A (331) slab of cubic diamond (C) was studied in r2SCAN meta-GGA, where its surface energy per unit area equals 5.2 J/m2. When C (diamond, Fd-3m) is measured, the surface energy is 5 J/m² (freshly cleaved, rounded value). Within HSE06+D3, Cs4MgGa2As4 (cesium magnesium gallium arsenide) [No. 23] is found to have a mean atomic volume of 30 Å³/atom.